Computed values

The initial uptake of bis(ethylcyclopentadienyl)ruthenium after the inhibitor methoxytrimethylsilane (100 Pa; a full layer wherever it stays) on adsorbate-free Ru(0001) against model SiOCH (methylated a-SiO2, 2.8 Si-bound CH3 and 1.4 OH per square nanometre) (precursor at 10 Pa) was studied in transition-state theory on r2SCAN+rVV10 (no better than guessing on published processes) (remark: this method missed its lab check on sticking probabilities; first steps on ideal surfaces, not a film's selectivity; one patch of a glass that a learned potential made; the slab may have a lower form; this approach missed its lab check on selectivity; uptake on Ru(0001) is rough; uptake on SiOCH may be too high), where its log10 of the ratio of the uptake rate on Ru(0001) to that on SiOCH at 250 °C equals 9.1 and its log10 of the ratio of the uptake rate on Ru(0001) to that on SiOCH at 350 °C equals 6.8.